DFT results

HfIr3 (space group Pm-3m) (at 2 GPa) was studied in HSE12 (remark: without LO-TO splitting), where its maximum zone-center phonon frequency (no LO-TO splitting) equals 185 1/cm.
Ga2Al2P3Sb (space group C2, no. 5) was studied in PET-OMat-S (machine-learned potential) (remark: without LO-TO splitting), where its maximum zone-center phonon frequency (no LO-TO splitting) equals 419 1/cm.